| Compound | Space group | Case | Theory | Remark | Result |
|---|---|---|---|---|---|
| WSO2 | P4/mmm | - | DFT (r2SCAN) | doubtful: the cell and its end members may not have kept one structure | energy of mixing ΔE_mix (reference states: WO3 and WS3, both in space group Pm-3m) 5.727 meV per atom |
| Mo2SSe2Te | P3m1 | Te_Mo (q = 0) center (next to 3 S and 3 Se), 24-atom cell | DFT (PBE) | - | computed maximum bandgap in the neighbourhood of the Fermi energy 0.409 eV; computed energy gap between occupied and unoccupied states 0.019 eV |
| PtPb4 | Ccce | - | PET-OMAD-S (machine-learned potential) | - | arithmetic mean of the Voigt and Reuss shear moduli 7.84 GPa; isotropic Young's modulus in the Voigt–Reuss–Hill (VRH) scheme 22.20 GPa |
| ordered HfTe1.75S0.25 | - | free-standing 2D crystal | DFT (r2SCAN) | - | CBM depth below vacuum 4.71 eV |